formula	theory	5s orbital population per Sb atom (occupied states)	band center ε_5s − E_VBM of occupied Sb states [eV]	5p orbital population per Sb atom (occupied states)	band center ε_5p − E_VBM of occupied Sb states [eV]	2p orbital population per O atom (occupied states)	band center ε_2p − E_VBM of occupied O states [eV]
double perovskite Ba₂InSbO₆	r²SCAN	0.7	-7.67	1.1	-4.29	5.2	-1.69